Computed values

the gas-phase oxidative addition Ru(CO)4 + HF → RuHF(CO)4 | ωB97X-D3(BJ) | F-H distance (broken bond, in the product): 2.54 Å | F-H Mayer bond order (broken bond, in the product): 0.00 | Ru-F distance (new bond in the product): 2.01 Å | Ru-F Mayer bond order (new bond in the product): 0.67 | Ru-H distance (new bond in the product): 1.61 Å | Ru-H Mayer bond order (new bond in the product): 0.83